DFT results

According to r2SCAN+rVV10, a single Ru adatom on W(110) with Sb in a quarter of its top layer (remark: the added element's arrangement is assumed) has a nearest W neighbor distance in the transition-state geometry of the most favorable hop of 2.23 Å, an adatom z coordinate at the saddle point of the easiest hop, with the clean surface's topmost atom at z = 0 of 0.84 Å, a Bader charge at the transition state of the lowest-barrier hop of -0.42 e and a size of the adatom's Hirshfeld spin moment at the activated state of the easiest hop of 0.00 μ_B.